Compound & Symmetry & Case & Functional & γ$_{surf}$ [J/m2] \\
\hline
SrCu9Al4 & R3c & (11-20) surface & r²SCAN & 1.46 \\